DFT (r2SCAN) predicts that As_2O≡Ga• near Al2O3 on cation-terminated In0.5Ga0.5As(001) (0.3 Å into the In0.5Ga0.5As from interface 2, the lower cation-terminated (001) face of In0.5Ga0.5As against Al2O3, Fermi level at the VBM of In0.5Ga0.5As, against H2 molecules) (remark: one site in one model; its depth differs with its charge; not checked against measurements) has a formation energy starting from the H-saturated site, charge state q = -1 of 1.37 eV.